Simulation summary

crystal  system  theory  remark  net areal density of Si atoms added per cycle at 400 °C [atoms/nm²]  net areal density of Ti atoms added per cycle at 400 °C [atoms/nm²]
Ti(CH3CH(CH3)O)4/Si2H6 thermal ALD of TiSi2 on Si-terminated C49-TiSi2(021) (a < c < b setting)  doses: 10 Pa for 2 s then 100 Pa for 10 s, with 5 s purges  a mean-field microkinetic model on rev-vdW-DF2 (worse than guessing on published processes)  this model missed its lab check; growth from the precursor alone may be false; the model has no sink for the precursor's carbon, so any that stays limits growth; no growth of TiSi2, with solid SiC favoured; that may be false, as this functional puts deposition too far uphill; the precursor alone deposits more if its residues can form a compound  0.00  0.00